Computed values

Compound, Space group, Functional, Result
C10H8BrS8, No. 15, r2SCAN+rVV10, volume-normalized absorption cross section of a small nanosphere in water (400–700 nm) 3.4 μm²/μm³; volume-normalized absorption cross section of a small nanosphere in water (700–1350 nm) 5.0 μm²/μm³
Ca2Rh3ZnGa4, No. 115, DFT-r2SCAN, DOS(E_F) 0.49 per eV per atom
Ti4Nb2Mn, No. 12, DFT-r2SCAN, E_form 0.03 eV per atom
Nb2Ga3Ge, No. 12, DFT-r2SCAN, DOS(E_F) 0.41 per eV per atom
RhRuO4, No. 65, DFT-r2SCAN, wavelength of the dip in R(λ) 540 nm; reflectivity at the bottom of the spectral dip 26 %
GdICl2, C2/m, r2SCAN+rVV10 shifted to the HSE06 gap, direct absorption onset at α = 1 μm⁻¹ 4.62 eV; calculated blueshift of the absorption onset from the bandgap 0.27 eV; direct absorption onset at α = 10 μm⁻¹ 5.49 eV; coefficient of direct absorption for 589 nm light 0.00 per μm; ideal solar cell efficiency for a 0.5 μm thick absorber with direct absorption only 0.0 %
Cr2Ni3Pt3, Pmmm, DFT-r2SCAN, C44 118 GPa; C55 132 GPa; C66 121 GPa
CsAuS2, No. 127, r2SCAN+rVV10, average Bader volume of Cs 33.3 Å^3; average Bader volume of Au 24.0 Å^3; average Bader volume of S 28.3 Å^3
Ag2RuBr4F2, No. 12, r2SCAN+rVV10, number of electrons in occupied 4d states per Ag atom 9.9; DOS-weighted average of E − E_VBM over occupied Ag 4d states -2.39 eV; number of electrons in occupied 4d states per Ru atom 6.2; DOS-weighted average of E − E_VBM over occupied Ru 4d states -3.21 eV; number of electrons in occupied 4p states per Br atom 5.3; DOS-weighted average of E − E_VBM over occupied Br 4p states -2.55 eV
Y3ScSn2C, No. 71, DFT-r2SCAN, "resistivity × MFP, worst axis 302 ×10⁻¹⁶ Ω m²"
RbCaBr2F, No. 123, r2SCAN+rVV10, volume per atom 28.8 Å³ per atom
Hf2Pd9Te, No. 123, DFT-r2SCAN, real part of the relative permittivity at 633 nm 15; dielectric loss factor ε″ at 633 nm wavelength 26
AgMnO3, No. 2, r2SCAN+U, magnetic moment 0.40 Bohr magnetons per atom
Ca2ScWO6, C2/m, r2SCAN+U, rigidity modulus 79.9 GPa; E 207 GPa; Poisson's ratio σ 0.29; density 5.50 g/cm3; bulk modulus B 167 GPa; universal anisotropy index A^U 0.33
orthorhombic ytterbium dihydride, -, DFT-r2SCAN, d_NN(Yb–H) 2.19 Å
Cs2SnAs, No. 57, r2SCAN+rVV10, ⟨q_Bader⟩(Cs) 0.68 e; ⟨q_Bader⟩(Sn) -0.13 e; ⟨q_Bader⟩(As) -1.23 e
calcium sulfate, No. 31, DFT-r2SCAN, number of electrons in occupied 3p states per S atom 1.2; DOS-weighted average of E − E_VBM over occupied S 3p states -6.08 eV; number of electrons in occupied 2p states per O atom 5.0; DOS-weighted average of E − E_VBM over occupied O 2p states -2.78 eV
RbLiFe2Cl8, No. 12, r2SCAN+U+rVV10, E_form -1.42 eV per atom
Ta3W4, I4/mmm, DFT-r2SCAN, number of electrons in occupied 5d states per Ta atom 4.0; occupied Ta 5d band center relative to the Fermi level -2.10 eV; number of electrons in occupied 5d states per W atom 5.0; occupied W 5d band center relative to the Fermi level -2.37 eV
Ir2CuZn, No. 12, DFT-r2SCAN, electric field gradient (EFG) V_zz at copper nuclei -4.08 ×10²¹ V/m²; η of the EFG at Cu 0.27; magnitude of the Cu quadrupole coupling constant 21.7 MHz; highest pure quadrupole resonance frequency of copper 11.0 MHz; electric field gradient (EFG) V_zz at zinc nuclei -6.93 ×10²¹ V/m²; η of the EFG at Zn 0.05
Ba4IrAg2, No. 12, DFT-r2SCAN, E_form -0.22 eV per atom
Ca3Mg3Zn2, No. 189, DFT-r2SCAN, C11 49.7 GPa; C12 24.1 GPa; C13 27.5 GPa; C33 37.0 GPa; C44 21.0 GPa
Rh2HfSn, No. 139, DFT-r2SCAN, real part of the relative permittivity at 633 nm 16; dielectric loss factor ε″ at 633 nm wavelength 20
LaCeCu2O2Se2, No. 99, r2SCAN shifted to the HSE06 gap, index of refraction at 589 nm for light polarized perpendicular to the c-axis 2.54; c-axis refractive index at 589 nm 2.45